Calculations on Ra₂SrWO₆ (I4/m) with DFT (r2SCAN) yield a cell volume per atom of 16.4 A^3/atom.

With r2SCAN+U, we obtain for LiVSiO₄ (Cmcm) a cell volume per atom of 9.7 A^3/atom.